DFT results

Calculations on the initial uptake of tricarbonyl(trimethylenemethane)ruthenium after the inhibitor 1,3-dimethylimidazol-2-ylidene (100 Pa; a full layer wherever it stays) on bare Ru(0001) versus methylated amorphous SiO2 (a model of SiOCH), with 2.8 Si-CH3 and 1.4 OH per nm² (precursor at 10 Pa) with transition-state theory on optB88-vdW//r2SCAN+rVV10 (no better than guessing on published processes) (remark: r2SCAN+rVV10 missed its lab check on sticking probabilities; first steps on ideal surfaces, not a film's selectivity; one patch of a glass that a learned potential made; the limits are for a further step that takes 1 s or no time; the slab may have a lower form; this approach missed its lab check on selectivity; uptake on Ru(0001) may be too low; uptake on SiOCH may be too low) yield a lower bound on log10 of the ratio of uptake rates, Ru(0001) to SiOCH, at 150 °C of -41.1, a lower bound on log10 of the ratio of uptake rates, Ru(0001) to SiOCH, at 250 °C of -33.5, a lower bound on log10 of the ratio of uptake rates, Ru(0001) to SiOCH, at 350 °C of -28.2, a log10(uptake rate on Ru(0001) / uptake rate on SiOCH) at 150 °C, upper limit of -37.9, a log10(uptake rate on Ru(0001) / uptake rate on SiOCH) at 250 °C, upper limit of -31.9 and a log10(uptake rate on Ru(0001) / uptake rate on SiOCH) at 350 °C, upper limit of -24.7.